Computed values

1. Tm on 3C-SiC(001): r2SCAN meta-GGA areal energy density of the interface 0.76 J m-2
2. TaN on InAlAs2(001): r2SCAN meta-GGA areal energy density of the interface 0.36 J m-2
3. Ta on AlGaAs2(110): r2SCAN meta-GGA areal energy density of the interface 0.61 J m-2
4. MoN on α-Ga2O3(11-20): r2SCAN meta-GGA areal energy density of the interface 0.18 J m-2
5. Y3Si5 on AlGaN2(0001): r2SCAN meta-GGA areal energy density of the interface 0.28 J m-2
6. LaPd5 on 6H-SiC(0001): r2SCAN meta-GGA areal energy density of the interface 0.79 J m-2